Mg2GaPN4 (Pmn21), -1.6% biaxial strain in the (001) plane by DFT (r2SCAN) => εs 8
K2CaPbO4 (P2/m) by DFT-PBEsol (remark: doubtful) => εs 13
SrThBr6 (R-3, no. 148), -1% isotropic strain within the (0001) plane by DFT-PBEsol => εs 8
CsAsO3 (Pmmn, no. 59) by DFT (r2SCAN) => εs 8